## CdMg3O6Zn2 in P1, triclinic
r2SCAN results
remark: doubtful: it includes the strain energy of another functional's geometry
ΔE_mix vs. R3 CdZn5O6 and R3 CdMg5O6: -3.702 meV per atom